amorphous-phase InGaZnO$_4$, O atom (bonded to 3 In and 1 Zn at 2.02 to 2.30 Å), defect-free, melt-quenched sample 3; r²SCAN (remark: such values missed their lab check; a learned potential made the glass); C_Q(¹⁷O) 2.27 MHz; asymmetry parameter η of the electric field gradient tensor 0.89